DFT results

Compound; Space group; System; Theory; Remark; Result
orthorhombic Hf₂Mo₂C₃N; Pmmm; -; PET-OMAD-S (machine-learned potential); -; "Voigt–Reuss–Hill shear modulus 151.2 GPa; Young's modulus E in the Hill approximation 381.4 GPa; Hill-averaged Poisson ratio 0.262; longitudinal wave speed c_L in a polycrystal 6.472 km/s; transverse sound velocity v_t of the polycrystalline aggregate 3.676 km/s; elastic-constant Debye temperature T_D 545.2 K"
monoclinic Ti₂Ag₃; C2/m; -; PBEsol; without LO-TO splitting; ω_max(Γ) 223 cm^-1
tetragonal Mg₄CdTe₅; I4̄m2; -; PET-OMAD-S (machine-learned potential); -; average volume per atom 33.5 Å³/atom
hexagonal ReMo₃Se₈; P6̄m2; -; HSE06+D3(BJ); without LO-TO splitting; ω_max(Γ) 377 cm^-1
tetragonal VGeBi; I4mm; -; PET-OMAD-S (machine-learned potential); -; lowest optical phonon frequency at Γ (imaginary shown as negative) 75.97 cm^-1
tetragonal La₃AuIn₂; P4/mmm; -; PBEsol; without LO-TO splitting; ω_max(Γ) 114 cm^-1
tetragonal BaSc₂O₂; I4/mmm; -; LAK; -; average volume per atom 25.5 Å³/atom
trigonal BeCd₂Te₃; P3m1; +1.2% biaxial strain in the (0001) plane; mBEEF; -; "strain-induced change in total energy 1.719 meV/atom; mean in-plane stress (negative in compression) 0.899 GPa"